Simulation summary

Crystal  Case  Method  Remark  Adsorption energy, defined as E(adsorbate/surface) − E(surface) − E(free adsorbate) [eV]
SiMe2(NMe2)2 adsorbed on bare α-quartz SiO2(0001), closed by siloxane bridges  molecularly adsorbed at 0.70 per nm²  r²SCAN+rVV10  not checked against measurements  -0.50
pyrrole adsorbed on Si(100)-(2×1), with one Cl on each dimer atom  molecularly adsorbed at 0.85 per nm²  r²SCAN+rVV10  not checked against measurements  -0.30